alpha-Al2O3 in No. 167, (Si_Al + V_Al) complex, charge 0, spin 1, about C1 symmetry, nucleus: Al with 6 O at 1.82 to 2.00 Å, 1.94 Å from the atom with the most spin | HSE06 hybrid DFT | quadrupole coupling eQVzz/h of ²⁷Al: 3.38 MHz | field-gradient asymmetry η: 0.49 | net spin on the atom (in its Voronoi cell): -0.006 electrons | net s spin on the atom (in its PAW sphere): -0.003 electrons | net p spin on the atom (in its PAW sphere): -0.004 electrons | net d spin on the atom (in its PAW sphere): -0.001 electrons
2H-AlN, point defect Al_N, charge +3, spin 1/2, about C1 symmetry, nucleus: Al with 3 N at 1.79 to 1.94 Å and 1 Al at 2.31 Å, 2.31 Å from the atom with the most spin | HSE06 hybrid DFT (remark: this charge is never the stable one) | quadrupole coupling eQVzz/h of ²⁷Al: -19.1 MHz | field-gradient asymmetry η: 0.86 | net spin on the atom (in its Voronoi cell): 0.181 electrons | net s spin on the atom (in its PAW sphere): 0.013 electrons | net p spin on the atom (in its PAW sphere): 0.054 electrons | net d spin on the atom (in its PAW sphere): 0.015 electrons